[PET-MAD-S 1.6 (machine-learned potential)] trigonal C4Cs4CuRh(11-20) surface (No. 164), 11.2 Å thick film: surface energy = 0.2 J/m2
[WC] cubic Nb (columbium) (No. 229), (110)-oriented surface, 7.0 Å thick film (remark: doubtful: it includes the strain energy of another functional's geometry): surface energy = 2.3 J/m2; vs measured: Nb (Im-3m): mean surface energy 2.1 J/m² (high temperature, printed temperature unit doubtful)
[BLYP] rhombohedral tetraaluminium tricarbide(11-20) surface, 8.3 Å thick film (remark: doubtful: it includes the strain energy of another functional's geometry): surface energy = 1.6 J/m2
[r²SCAN] rock-salt HfC (Fm-3m), (110) surface, 6.6 Å film: surface energy = 3.7 J/m2; vs measured: HfC (phase not stated): mean surface energy 1.825 J/m² (1773 K, multiphase equilibrium)
[PET-OMat-S (machine-learned potential)] ZnP2O6 (C2/c), (001) surface, 7.1 Å film: surface energy = 1.0 J/m2
[GGA-PBEsol] ε-dititanium nitride(100) surface (No. 136), 12.4 Å thick film (remark: doubtful: it includes the strain energy of another functional's geometry): surface energy = 3.3 J/m2
[GGA-PBEsol] Au (Im-3m), (110) surface, 7.0 Å film (remark: doubtful: it includes the strain energy of another functional's geometry): surface energy = 1.1 J/m2; vs measured: Au (fcc, Fm-3m): mean surface energy 1.4 J/m² (solid surface tension)
[CHGNet 0.3.0 (machine-learned potential)] trigonal Pr2O2Se (praseodymium oxyselenide) (No. 164), (11-20)-oriented surface, 3.9 Å thick film: surface energy = 0.7 J/m2
[r²SCAN] alpha-PbF2 (Pnma), (010) surface, 7.7 Å film (remark: doubtful: it includes the strain energy of another functional's geometry): surface energy = 0.3 J/m2
[PBEsol+D3] SnSiO4 (Cmmm), (010) surface, 9.8 Å film (remark: doubtful: it includes the strain energy of another functional's geometry): surface energy = 1.6 J/m2
[SevenNet-l3i5 (machine-learned potential)] MnP-type PtGe (Pnma), (001) surface, 12.3 Å film: surface energy = 0.9 J/m2
[GGA-PBE] cubic Pd (palladium) (No. 225), (111)-oriented surface, 6.7 Å thick film (remark: doubtful: it includes the strain energy of another functional's geometry): surface energy = 1.3 J/m2; vs measured: Pd (fcc, Fm-3m): mean surface energy 2.1 J/m²
[r2SCAN+D3(BJ)] hexagonal CFO3RbSr(11-20) surface (No. 187), 5.3 Å thick film: surface energy = 0.6 J/m2
[PET-MAD-S 1.6 (machine-learned potential)] BeGeAs2 (P3m1), (11-20) surface, 3.8 Å film: surface energy = 0.6 J/m2
[r²SCAN] rock-salt TiC (Fm-3m), (001) surface, 8.6 Å film: surface energy = 1.8 J/m2; vs measured: TiC (Fm-3m): mean surface energy 1.19 J/m² (face)
[PET-OMat-S (machine-learned potential)] tetragonal CoRuTa2(110) surface (No. 123), 4.3 Å thick film: surface energy = 2.0 J/m2